Computed values

Calculations on La3Pd2Zn9 (Immm) with r2SCAN yield an interband ε_2 at 0.5 eV of 104, an interband ε_2 at 0.75 eV of 74, an interband ε_2 at 1 eV of 51, an interband ε_2 at 1.25 eV of 35, an interband ε_2 at 1.5 eV of 25 and an interband ε_2 at 2 eV of 16. With r2SCAN+rVV10, we obtain for Pd5IrTe12 (C2/m) a d_NN(Ir–Te) of 2.65 Å and a d_NN(Pd–Te) of 2.69 Å.